Compound, Space group, Case, Functional, Enthalpy of formation [eV atom⁻¹]
Hf₂CI₂, C2/m, spin polarization neglected, r2SCAN+rVV10, -1.0
VW₂Ni₄Pt₂, Immm, -, r2SCAN meta-GGA, -0.2